the reaction Si(CH3)3(N(CH3)2)* → Si(CH3)2(N(CH3)2)* + CH3* on W(110) was studied in optB88-vdW//rev-vdW-DF2 (remark: not checked against measurements), where its reaction energy E_rxn, non-interacting separate adsorbates equals -1.33 eV.
Within rev-vdW-DF2, the CH2CHCHCHO + O → CH2CHCHCO + OH reaction with all species adsorbed on Rh(211) (remark: not checked against measurements) is found to have a reaction energy E_rxn, non-interacting separate adsorbates of 0.02 eV.
the reaction Ru(EtCp)(dmpd)* → Ru(EtCp)* + dmpd* on Ru(10-11) (dmpd: 2,4-dimethylpentadienyl) was studied in RPBE//rev-vdW-DF2 (remark: this method puts whole depositions too far uphill), where its reaction energy E_rxn, non-interacting separate adsorbates equals -3.06 eV.
The ligand transfer O* + SOCl2 → O-SOCl* + Cl*, which hands Cl to a top Mg atom (originally bonded to 5 O) on clean (100) surface of MgO (1.41 nm² cell) was studied in r2SCAN+rVV10 (remark: not checked against measurements; the ligand ends on another atom), where its ΔE from the separated reactants to the product equals -1.10 eV.
The reaction O-H* + (O)2GaEt* → (O)3Ga* + C2H6 (later ligand exchange; following O-H* + GaEt3 → O-GaEt2* + C2H6 and then O-H* + O-GaEt2* → (O)2GaEt* + C2H6; the grafted Ga is bonded to two O of the surface) on amorphous SiO2 with an areal OH density of 4.1 groups/nm² (1.45 nm² cell) was studied in r2SCAN+rVV10 (remark: not checked against measurements; may be largely strain; one patch of a glass that a learned potential made), where its energy of reaction to the separated products equals 1.02 eV, its E_rxn, adsorbed final state, no desorption equals 0.62 eV and its energy required to desorb the gaseous product equals 0.40 eV.
The reaction PH2(tBu) → PH(tBu)* + H* (opening one of the surface's Si-Si bonds; PH2(tBu) = (tert-butyl)phosphine) on Si(100) (2×1) reconstructed surface with every dimer atom capped by one H (1.18 nm² cell) was studied in optB88-vdW//r2SCAN+rVV10 (remark: not checked against measurements), where its ΔE, separated reactants → adsorbed products equals -0.66 eV.
Within r2SCAN+rVV10//rev-vdW-DF2, Al(N(CH3)2)(Me-amd)* → Al(Me-amd)* + N(CH3)2* on the Al/Ir-terminated IrAl(110) surface (Me-amd: N,N'-dimethylacetamidinate) (remark: this method puts whole depositions too far uphill) is found to have a reaction energy E_rxn, non-interacting separate adsorbates of 0.27 eV.
The reaction Ru(tmm)(CO)3 → Ru(tmm)(CO)2* + CO* (Ru(tmm)(CO)3 = tricarbonyl(trimethylenemethane)ruthenium) at a full inhibitor layer of 1-octanethiol (bound by OctSH → C8H17S* + ½ H2; 6.1 per nm²), less one molecule per cell, on clean (111) surface of copper (1.48 nm² cell) was studied in rev-vdW-DF2//r2SCAN+rVV10 (remark: not checked against measurements; the inhibitors move aside, over an unknown barrier), where its ΔE, separated reactants → adsorbed products equals 2.71 eV.
The etch step HCl(g) → Cl (on 1 Ti) + H (on 1 C) (HCl breaking its H-Cl bond) on bare TiC(100) (1.21 nm² cell) was studied in RPBE//r2SCAN+rVV10 (remark: not checked against measurements), where its ΔE from the separated reactants to the product equals -0.65 eV.
The reaction MoO2Cl2 → MoO2Cl* + Cl* at a full inhibitor layer of hexafluoroacetylacetone (enol) (bound by Hhfac → C5HO2F6* + ½ H2; 2.6 per nm²) on bare Mo(110) (1.54 nm² cell) was studied in r2SCAN+rVV10 (remark: not checked against measurements; other bonds change too), where its ΔE, separated reactants → adsorbed products equals -3.09 eV.
SiCl2CH2CHCH2* → CH2CHCH2* + SiCl2* on Si-terminated PtSi(011) (lattice parameters b < a < c) was studied in r2SCAN+rVV10//rev-vdW-DF2 (remark: not checked against measurements), where its reaction energy E_rxn, non-interacting separate adsorbates equals 0.31 eV.
Within r2SCAN+rVV10//rev-vdW-DF2, the reaction CH3CN* → CH2CN* + H* on N/Ti-terminated TiN(100) (remark: not checked against measurements) is found to have a reaction energy E_rxn, non-interacting separate adsorbates of -0.26 eV.
Within r2SCAN+rVV10//rev-vdW-DF2, the elementary step *CHCHCHCHCH → *CHCHCHCCH + *H on the Ni/Si-terminated (010) facet of NiSi in the cell setting with b < a < c (remark: not checked against measurements; the surface itself rearranges) is found to have a reaction energy E_rxn, non-interacting separate adsorbates of -0.08 eV.
the decomposition of adsorbed SiCl3I to adsorbed SiCl2I and adsorbed Cl on the silicon-terminated (10-11) face of hexagonal MoSi2 was studied in optB88-vdW//rev-vdW-DF2 (remark: not checked against measurements; the surface itself rearranges), where its reaction energy E_rxn, non-interacting separate adsorbates equals -1.04 eV.
The reaction MoCl5 → MoCl4* + Cl* at a full inhibitor layer of acetic acid (bound by AcOH + OH* → C2H3O2* + H2O; 5.7 per nm²) on OH-covered wurtzite CoO(0001) (5.7 bridging OH/nm²) as a model for the native oxide on Co (1.40 nm² cell) was studied in HSE06-D3(BJ)//r2SCAN+rVV10 (remark: not checked against measurements; a surface atom is drawn up, over an unknown barrier; its electronic state is in doubt), where its ΔE, separated reactants → adsorbed products equals -0.77 eV.
Within optB88-vdW//rev-vdW-DF2, C6* chain scission to CCCC* and C2* over Si-terminated TaSi2(10-12) (chain-C6: a chain of bare carbon atoms) (remark: not checked against measurements) is found to have a reaction energy E_rxn, non-interacting separate adsorbates of 0.06 eV.
the reaction SiCl2CH3* → SiClCH3* + Cl* on Si-terminated ZrSi2(021) (axes c < a < b) was studied in r2SCAN+rVV10//rev-vdW-DF2 (remark: not checked against measurements), where its reaction energy E_rxn, non-interacting separate adsorbates equals -0.61 eV.
the reaction Mo(NH)F5* → Mo(NH)F4* + F* on Mo/N-terminated β-Mo2N(001) was studied in RPBE//rev-vdW-DF2 (remark: this method puts whole depositions too far uphill), where its reaction energy E_rxn, non-interacting separate adsorbates equals -2.09 eV.
the reaction chain-C6* → 2 CCC* on Al/Rh-terminated RhAl(110) (chain-C6: a chain of bare carbon atoms) was studied in r2SCAN+rVV10//rev-vdW-DF2 (remark: not checked against measurements), where its reaction energy E_rxn, non-interacting separate adsorbates equals 1.65 eV.
Within r2SCAN+rVV10//rev-vdW-DF2, the elementary step C2H4* + * → CH2CH* + H* on Al3Ti(110) with Al termination (remark: not checked against measurements) is found to have a reaction energy E_rxn, non-interacting separate adsorbates of 0.08 eV.
Within r2SCAN+rVV10, the etch step *ReCl3 + *Cl → ReCl4(g) (the Re is an adatom, and takes Cl from the terrace) on Re(0001) with 3.8×10¹⁴ cm⁻² Cl adsorbed on the terrace (1.05 nm² cell) (remark: not checked against measurements; the open-shell product is less sure) is found to have an E_rxn to the isolated products of 5.66 eV and an energy to desorb the gaseous product from its lowest-energy adsorbed form found of 5.36 eV.
Within rev-vdW-DF2, *PF3 → *PF2 + *F over Ir(111) (remark: not checked against measurements) is found to have a reaction energy E_rxn, non-interacting separate adsorbates of 0.59 eV.
Within optB88-vdW//rev-vdW-DF2, the reaction Al(CH3CH(CH2)CH3)2(EtCp)* → Al(CH3CH(CH2)CH3)(EtCp)* + CH3CH(CH2)CH3* on Al/Ni-terminated NiAl(110) (remark: this method puts whole depositions too far uphill) is found to have a reaction energy E_rxn, non-interacting separate adsorbates of -0.20 eV.
Within r2SCAN+rVV10//rev-vdW-DF2, dissociation of adsorbed AlHCl2 into AlHCl* and Cl* on Al-terminated θ-CuAl2(001) (remark: this method puts whole depositions too far uphill) is found to have a reaction energy E_rxn, non-interacting separate adsorbates of 0.19 eV.
the reaction TiCl4* + SiCl3* → TiCl3* + SiCl4* on Si-terminated C49-TiSi2(021) (axes a < c < b) was studied in r2SCAN+rVV10//rev-vdW-DF2 (remark: this method puts whole depositions too far uphill; the surface itself rearranges), where its reaction energy E_rxn, non-interacting separate adsorbates equals -0.26 eV.
the reaction Al(N(CH3)3)* → Al* + N(CH3)3* on Co(0001) was studied in optB88-vdW//rev-vdW-DF2 (remark: this method puts whole depositions too far uphill), where its reaction energy E_rxn, non-interacting separate adsorbates equals 0.35 eV.
the elementary step AlCl3I* → AlCl2I* + Cl* on the Al-terminated (110) surface of γ-TiAl was studied in RPBE//rev-vdW-DF2 (remark: this method puts whole depositions too far uphill), where its reaction energy E_rxn, non-interacting separate adsorbates equals -0.33 eV.
amidinate ligand loss (Al(Me-amd)I* → AlI* + Me-amd*) on the Al/Sc termination of Al3Sc(111) (Me-amd: N,N'-dimethylacetamidinate) was studied in r2SCAN+rVV10//rev-vdW-DF2 (remark: this method puts whole depositions too far uphill), where its reaction energy E_rxn, non-interacting separate adsorbates equals 0.11 eV.
the reaction CH4* → CH3* + H* on Si-terminated Mo5Si3(110) was studied in RPBE//rev-vdW-DF2 (remark: not checked against measurements), where its reaction energy E_rxn, non-interacting separate adsorbates equals 0.10 eV.
The reaction Si-O + H2O → Si-OH + H-O of one molecule with one Si-O bond in glassy Si2N2O (mean over 3 typical bonds) was studied in r2SCAN on r2SCAN+rVV10 geometries (remark: the same calculation in r2SCAN+rVV10 missed its lab check on reaction energies; a learned potential made the glass; at some sites the attacked bond doesn't fully break), where its energy of reaction from the separated gas molecule and glass, negative when energetically favored equals 1.60 eV.
Within HSE06-D3(BJ)//r2SCAN+rVV10, the reaction N-AlMe(OiPr)* + NH2 → N-AlMe(OCMe2)* + NH3 (hydrogen abstraction by a radical; following N-H* + AlMe2(OiPr) → N-AlMe(OiPr)* + CH4; the grafted Al is bonded to one N and one NH2 of the surface) on (NH2 + H)/AlN(10-10) at a coverage of one NH2 on each surface Al and one H on each surface N (0.93 nm² cell) (remark: not checked against measurements) is found to have a ΔE_rxn (separated reactants → separated products) of -0.80 eV, a ΔE (separated reactants → adsorbed products, before desorption) of -1.06 eV and a ΔE_des (gaseous product) of 0.26 eV.
The reaction Mo(CO)6 → MoC6O6(NH2)* (in which the surface's Si-N bond parts, with what it took from the surface in brackets) at a full inhibitor layer of trichloro(propyl)silane (bound by Si(nPr)Cl3 + H* → SiC3H7Cl2* + HCl; 2.6 per nm²) on amorphous Si3N4, surface groups: 4.3 NH2/nm² + 4.3 NH/nm² (1.16 nm² cell) was studied in optB88-vdW//r2SCAN+rVV10 (remark: not checked against measurements; its edge-sharing tetrahedra may be unusually reactive; one patch of a glass that a learned potential made; the slab has a lower form), where its ΔE, separated reactants → adsorbed products equals 1.29 eV.